DFT results

| Crystal | Space group | System | Functional | Remark | Result |
|---|---|---|---|---|---|
| amorphous SiO2 with 4.1×10¹⁴ OH/cm² | - | reaction MoF6 → MoF5* + F* at a full inhibitor layer of acetic acid (bound by AcOH + OH* → C2H3O2* + H2O; 3.4 per nm²), 1.45 nm² cell, gas at 10 Pa | transition-state theory on optB88-vdW//r²SCAN+rVV10 | not checked against measurements; an unconfirmed saddle; one patch of a glass that a learned potential made; the slab has a lower form; with estimated vibrations | log10 of the rate constant of the reaction from the adsorbed state in s⁻¹ (400 °C) 2.0 |
| InPt5As | P4/mmm | r2SCAN structure | r²SCAN + Boltzmann transport with a constant mean free path | this method missed its lab check; the bands' parts of the mean Hall coefficient nearly cancel, so unequal scattering could change even its sign | apparent carrier density from the size of the mean Hall coefficient at 295 K 1.76 ×10²² cm⁻³; Hall mobility at 295 K per nm of mean free path 0.859 cm²/(V s) |
| H-covered Si(001)-2×1 | - | reaction GeH4(g) + H* → GeH3* + H2(g) (exchange with a surface group; the molecule's Ge atom gives one of its own H atoms to the leaving group, and takes the surface's) at a surface Si atom, 2.36 nm² cell | transition-state theory on RPBE//r²SCAN+rVV10 | not checked against measurements | log10 of the rate of crossing the barrier in s⁻¹ (from the gas at 1 Torr, per free site, 400 °C) -11.4; log10 of the rate of crossing the barrier in s⁻¹ (from the gas at 1 Torr, per free site, 600 °C) -7.6; log10 of the rate of crossing the barrier in s⁻¹ (from the gas at 1 Torr, per free site, 800 °C) -5.2; log10 of the rate of crossing the barrier in s⁻¹ (from the gas at 1 Torr, per free site, 1000 °C) -3.4 |
| a-InZnO (In:Zn = 2:1) | - | In atom (bonded to 5 O; to 6 O without the defect; 2.25 Å from the defect) at an O vacancy (charge 0; the missing O was bonded to 3 In; nearest metals In at 1.6 Å, In at 2.0 Å, In at 2.3 Å, In at 3.6 Å and In at 3.6 Å) | r²SCAN | such values missed their lab check, which had only other elements; a learned potential made the glass; it may ionize in a larger cell | quadrupole coupling C_Q of ¹¹⁵In 181 MHz; field-gradient asymmetry η 0.30 |
| bare TiN(100) | - | reaction [CHO2]* + MoCl5 → Cl* + [CHO2]MoCl4* at a full inhibitor layer of HCOOH (bound by HCOOH → CHO2* + ½ H2; 5.6 per nm²), 1.78 nm² cell, gas at 10 Pa | transition-state theory on optB88-vdW//r²SCAN+rVV10 | not checked against measurements; each molecule is taken to wait as the bound ion; from a constrained structure, not a true saddle; its electronic state is in doubt; with estimated vibrations | log10 of the reverse rate constant in s⁻¹ (400 °C) 5.1 |
| InGaZnO4 in the amorphous phase | - | O vacancy holding one H (charge 0; as H on metal; the missing O was bonded to 2 In and 1 Ga; nearest metals Ga at 2.1 Å, Ga at 2.3 Å, In at 2.5 Å, In at 2.7 Å and In at 3.4 Å) | HSE | not checked against measurements; a learned potential made the glass; it may ionize in a larger cell | energy relative to the mean of the two neighbouring charge states (positive if this form is never stable) 0.75 eV |
| zinc blende boron monophosphide | - | molybdenum dopant on a boron site (MoB), charge -1, no free-carrier scattering | PBEsol (partly with r²SCAN force constants) + T-matrix and Boltzmann transport | the same calculation in r2SCAN missed its lab check on dopants that give free carriers; from a small supercell, whose images affect the defect strongly | lattice thermal conductivity at 300 K (1e17 defects/cm³) 488 W/(m K); lattice thermal conductivity at 300 K (1e18 defects/cm³) 446 W/(m K); lattice thermal conductivity at 300 K (1e19 defects/cm³) 316 W/(m K); lattice thermal conductivity at 300 K (1e20 defects/cm³) 135 W/(m K); lattice thermal conductivity at 300 K (1e21 defects/cm³) 41.3 W/(m K) |
| first transition state in the aqueous cleavage of the Si-N bond of Si(NH2)2F-NHSiH3 (a cluster model of silicon nitride) by F⁻ | - | 1 further explicit water, etchant at 1 mol/L, associative path; at this point: Si-F forms | ωB97M-V/SMD//B3LYP-D4 | - | Si-N Wiberg bond order (bond to the leaving group) 0.76; intrinsic atomic orbital charge on the central Si 1.84 e; intrinsic atomic orbital charge on the leaving N -1.21 e; Si-F Wiberg bond order (forming bond) 0.09 |
| clean Ir(111) | - | surface Ir atom (bonded to 9 Ir, and to C of the adsorbate; 0.1 Å above the adsorbate-free surface's top heavy atom; one of 4 alike) beside intact adsorbed hexafluorobutadiene, coverage 0.98 per nm² | r²SCAN on r²SCAN+rVV10 geometries | - | Bader charge of Ir (ground state) 0.06 e; Bader charge of Ir (with the core hole, counting its charge) -0.11 e |
| clean W(110) | - | reaction [S]* + Mo(C6H6)2 → [S]Mo(C6H6)* + C6H6 at a full inhibitor layer of butanethiol (bound by BuSH → C4H9* + S* + ½ H2; 2.7 per nm²), 1.48 nm² cell | rev-vdW-DF2//r²SCAN+rVV10 | not checked against measurements; a structure isn't fully relaxed; an unconfirmed saddle | transition-state energy (relative to the separated reactants) 1.79 eV |
| Cu | Fm-3m | free-standing 2.32 nm thick (100) film, 13 atomic layers, 300 K, current along [001] | RPBE on rescaled r²SCAN geometries | not checked against measurements | ballistic conductance per width 31.4 G₀/nm; ballistic conductance per cross-sectional area 1.02 ×10¹⁵ S/m²; ratio to the bulk's ballistic conductance per area 0.970; ratio to the bulk's conductivity (at the same constant relaxation time) 0.944 |
| amorphous mixed oxide of indium, gallium and zinc in the atomic proportions 4:1:1 | - | In atom (bonded to 6 O at 2.09 to 2.27 Å), defect-free, quenched sample 3 | HSE06 on r²SCAN geometries | such values missed their lab check, which had only other elements; a learned potential made the glass | quadrupole coupling C_Q of ¹¹⁵In 185 MHz |
| wurtzite zinc monoxide | - | copper dopant on a zinc site (CuZn), charge 0, spin 1/2, about Cs symmetry, nucleus: Zn with 4 O at 1.97 Å, 3.23 Å from the atom with the most spin | r²SCAN on HSE06 geometries | its structure isn't quite that of the measured centre | quadrupole coupling eQVzz/h of ⁶⁷Zn 1.63 MHz; net spin on the atom (in its Voronoi cell) 0.004 electrons |
| the gas-phase dissociative electron attachment e⁻ + RuBr(CO)3 → Ru(CO)3 + Br⁻ | - | - | ωB97M-V//ωB97X-D3(BJ) | not checked against measurements | thermochemical threshold energy at 0 K -0.12 eV |
| elementary step N2H4* → 2NH2* on the Rh(111) surface | - | - | rev-vdW-DF2 | this method missed its lab check | activation barrier from the adsorbed reactant 0.39 eV; energy of the transition state relative to the gas-phase reactant -1.17 eV |
| amorphous Ga-Zn oxide (Ga:Zn = 1:5) | - | O atom (neighbours Ga at 1.84 Å (which has 3 O), Ga at 1.85 Å (4 O), Zn at 1.99 Å (4 O), Zn at 2.47 Å (5 O); 2.96 Å from the defect) at an O vacancy (charge +1; the missing O was bonded to 2 Ga and 1 Zn; nearest metals Ga at 1.6 Å, Ga at 1.9 Å, Zn at 2.2 Å, Zn at 3.0 Å and Zn at 3.4 Å) | r²SCAN | not checked against measurements; a learned potential made the glass; the structure isn't a minimum in HSE06; this form is never the stable one in HSE06 | isotropic ¹⁷O hyperfine coupling -26.7 MHz; principal ¹⁷O hyperfine value (smallest in size) -16.2 MHz; principal ¹⁷O hyperfine value (middle in size) -16.3 MHz; principal ¹⁷O hyperfine value (largest in size) -47.5 MHz |
| Cl on O's site in amorphous In-Ga-Zn oxide (In:Ga:Zn = 1:3:6) | - | at an O site originally bonded to Ga at 1.84 Å, Zn at 1.99 Å, Zn at 2.01 Å, Zn at 2.07 Å, Fermi level at the conduction band minimum, against ½Cl2 and ½O2 | HISS | a learned potential made the glass; not checked against measurements; one site in one model | formation energy (charge +1) 2.33 eV; formation energy (charge -1) 3.06 eV |
| reaction Mo(HN(CH3)2)(N(CH3)2)2(NH)* → Mo(N(CH3)2)2(NH)* + HN(CH3)2* on Mo/N-terminated β-Mo2N(001) | - | - | r²SCAN+rVV10//rev-vdW-DF2 | this method puts whole depositions too far uphill | reaction energy (each species adsorbed separately) -0.30 eV |
| wz-GaN with a cation-site Lu concentration of 8.33% | - | (0001) film at -1% biaxial strain, one quasi-random Ga44Lu4N48 cell, uniform polarization reversal through the layered hexagonal structure | GGA-PBEsol | the same calculation in r2SCAN+rVV10 missed its lab check; real films switch at far lower fields | intrinsic coercive field from the path's steepest slope (forward) 42.5 MV/cm; intrinsic coercive field from the path's steepest slope (backward) 42.6 MV/cm |
| the aqueous cleavage of the Ge-Si bond of GeH2(SiH3)-SiH3 (a cluster model of SiGe) by water | - | 3 further explicit waters, in pure water, an alternative to the lowest path found, direct path with no adduct | PBE0-D3(BJ)/SMD//B3LYP-D4 | this method missed its lab check; ωB97M-V's barriers for Ge and SiGe are far above those from measured etch rates | Gibbs energy barrier at 25 °C (largest rise from the reactants or any minimum reached first) 187.2 kJ/mol |
| clean, flat bcc Mo(411) surface | - | primitive surface cell | r²SCAN | not checked against measurements | fraction of electrons reflected into another band 0.41 |
| the reaction AlH(N(CH3)3)* → Al(N(CH3)3)* + H* on Al/Ir-terminated IrAl(110) | - | - | optB88-vdW//rev-vdW-DF2 | this method puts whole depositions too far uphill; a bond is so stretched that an adsorbate may be little more than its pieces | reaction energy (each species adsorbed separately) -0.32 eV |
| clean C54-TiSi2(001) | - | reaction Hf(NMe2)4 → C8H23HfN4* + H* (by C-H scission; Hf(NMe2)4 = tetrakis(dimethylamido)hafnium) at a full inhibitor layer of butanethiol (bound by BuSH → C4H9S* + H*; 5.1 per nm²), 1.57 nm² cell | r²SCAN+rVV10 | not checked against measurements; a product has no bond to the surface, and might desorb; the slab has a lower form | reaction energy (from the separated reactants to the adsorbed products) 1.32 eV |
| gaseous Si(CH2SiMe3)F3 | - | name: trifluoro(trimethylsilylmethyl)silane | ωB97M-V without VV10//ωB97X-D3(BJ) | not checked against measurements | mean static electronic polarizability 14.3 Å³ |
| gaseous phosphoryl chloride (POCl3) | - | P atom (bonded to O and 3 Cl), isolated molecule | r²SCAN on r²SCAN+rVV10 geometries | - | Bader charge of P (ground state) 3.07 e; Bader charge of P (with the core hole, counting its charge) 1.99 e |
| a-InZnO (In:Zn = 5:1) | - | Zn atom (neighbours O at 1.84, 1.88 and 1.97 Å; nearest metal In at 3.20 Å; 3.71 Å from the defect) at interstitial H (charge +1; as a hydroxyl; nearest metals In at 2.4 Å, In at 2.5 Å, In at 2.6 Å, In at 2.8 Å and In at 3.3 Å) | r²SCAN ΔSCF | not checked against measurements; a learned potential made the glass; without the cell's charged background, about 0.2 eV higher per unit of positive charge | core-level Zn 2p binding-energy shift (relative to its element's mean in the defect-free film) 0.33 eV |
| gas-phase dissociation Si(CH2SiMe3)Cl3⁺ → Si(CH2SiMe3)Cl2⁺ + Cl | - | - | ωB97M-V//ωB97X-D3(BJ) | not checked against measurements | dissociation energy at 0 K 1.98 eV |
| gaseous Ni(NH2)2⁺ | - | doublet, cation of: diamidonickel | B2GP-PLYP-D3(BJ)//ωB97X-D3(BJ) | a ground state's spin is unsure | electronic energy of the quartet relative to the doublet -0.61 eV |
| Al_Ru in a-Ru72B28 | - | mean over sites | r²SCAN | not checked against measurements; a learned potential made the glass | substitution energy (against bulk Al and bulk Ru) -1.23 eV |
| 4H-carborundum | P6_3mc | antimony dopant on a carbon site (SbC), 4H polytype, hexagonal (h) C site, neutral, 1 unpaired electron, averaged over directions | HSE06 (partly with r²SCAN force constants) + T-matrix and Boltzmann transport | the same calculation in r2SCAN missed its lab check; leaves out scattering by the defect's spin or reorientation; rough, as it's largely extrapolated to long waves; from a small supercell, whose images affect the defect strongly | lattice thermal conductivity at 300 K (1e21 defects/cm³) 48.0 W/(m K) |
| gas-phase dissociation NbMe3 → NbMe2 + CH3 | - | - | CCSD(T)//ωB97X-D3(BJ) | not checked against measurements | bond dissociation energy at 0 K 2.80 eV |
| alpha-aluminum(III) oxide | - | manganese dopant on an aluminum site (MnAl), in its lowest form at each charge | HSE | the supercell may bias an open shell's anisotropy; not checked against measurements | slope of the formation energy with tensile biaxial strain in the (001) plane (charge +1, Fermi level at the valence band top) 52 meV/%; slope of the formation energy with tensile strain under uniaxial stress along [100] (charge +1, Fermi level at the valence band top) 18 meV/% |